Simulation summary

r2SCAN+rVV10 run on cluster of 2 Fe atoms on a MoSe₂ monolayer, lowest heaped or upright form finished: shortest Fe-Fe internuclear distance in the cluster = 2.19 Å, min. distance to a surface selenium atom = 2.34 Å, Q_Bader of the cluster = 0.47 e, sum of the Hirshfeld spin moments of the cluster atoms = 6.2 μ_B, adhesion energy relative to the free cluster frozen in its supported geometry (positive = bound) = 1.85 eV
RPBE run on iron cluster containing 5 atoms, supported on cobalt(0001), lowest flat-lying form finished: shortest Fe-Fe internuclear distance in the cluster = 2.48 Å, min. distance to a surface cobalt atom = 2.32 Å, Q_Bader of the cluster = 0.70 e, sum of the Hirshfeld spin moments of the cluster atoms = 15.6 μ_B, adhesion energy relative to the free cluster frozen in its supported geometry (positive = bound) = 10.47 eV
r2SCAN+rVV10 run on a 4-atom Fe cluster on bare NiAl(110), lowest flat-lying form finished: shortest Fe-Fe internuclear distance in the cluster = 2.33 Å, min. distance to a surface nickel atom = 2.31 Å, Q_Bader of the cluster = -0.24 e, sum of the Hirshfeld spin moments of the cluster atoms = 12.7 μ_B, adhesion energy relative to the free cluster frozen in its supported geometry (positive = bound) = 8.54 eV